Calculated properties

| compound | space group | system | method | remark | result |
|---|---|---|---|---|---|
| Ta(CH3)2 on the Si-terminated (10-12) surface of TaSi2 | - | - | optB88-vdW//rev-vdW-DF2 | the same calculation in rev-vdW-DF2 missed its lab check | formation energy (against Ta(s), CH4(g) and H2(g)) 1.03 eV |
| oxidation of the Ge–H bond in the germanium cluster model GeH(GeH3)2-H by HO2⁻ in water | - | one-step oxidation, [etchant] = 1 M, 3 extra explicit H2O | LC-ωPBE-D3(BJ)/SMD//B3LYP-D4 | this method missed its lab check | Gibbs energy of the reactant complex relative to the separated reactants (25 °C) 17.8 kJ/mol; Gibbs energy of the transition state relative to the separated reactants (Ge-O forms, H-O forms, Ge-H breaks and O-O breaks, 25 °C) 157.7 kJ/mol; Gibbs energy of the product complex relative to the separated reactants (25 °C) -334.3 kJ/mol |
| gas-phase reaction ZnMe(NHEt) → ZnMe + NHEt | - | - | r2SCAN-D4//PBE0-D3(BJ) | not checked against measurements | bond dissociation enthalpy at 298 K 301.1 kJ/mol |
| Ga2O3 in the amorphous phase | - | O atom (neighbours Ga at 1.82 Å (which has 4 O), Ga at 1.83 Å (4 O), Ga at 1.85 Å (4 O)), sample 3, generated by quenching, no defect introduced, smeared by 1 eV, energy axis anchored to the peak position measured for ZnO | LAK with a full core hole on r2SCAN geometries | such values missed their lab check; a learned potential made the glass | onset of the O K-edge absorption (where the cross-section reaches 0.25 Mb) 533.77 eV; centroid of the O K-edge absorption (over 528 to 548 eV) 539.13 eV; peak energy of the O K-edge absorption (1st of 2 peaks) 536.7 eV; peak energy of the O K-edge absorption (2nd of 2 peaks) 538.7 eV |
| VOCl3/Cu(111), clean surface | - | coverage 1.14 × 10¹⁴ cm⁻², molecular state | r2SCAN+rVV10 in VASP | this method missed its lab check | adsorption energy (negative if bound) -1.85 eV |
| the gas-phase reaction Cu(thd)2 + H2 → CuH(thd) + Hthd | - | thd: 2,2,6,6-tetramethyl-3,5-heptanedionato | PBE0-D3(BJ) | not checked against measurements | reaction enthalpy at 298 K 133.6 kJ/mol; reaction entropy at 298 K and 1 bar 91 J/(mol K) |
| a free-standing (101) film of 5 cation layers cut from rutile (P42/mnm) TiO2 | - | bare | PBEsol on r2SCAN+rVV10 geometries | not checked against measurements | surface energy (mean of both faces) 1.2 J/m²; magnitude of the difference between its faces' vacuum levels 0.01 eV |
| 4H-silicon carbide | P63mc | H_i, 4H host, orientation-averaged, 1×10²⁰ defects per cm³ in charge state -1, scattering by free electrons and holes omitted | r2SCAN + T-matrix and Boltzmann transport | this method missed its lab check on dopants that give free carriers; the defect's scattering is probably a little low | lattice thermal conductivity at 300 K (with only the defect's force-constant change, as if it had no mass) 272 W/(m K) |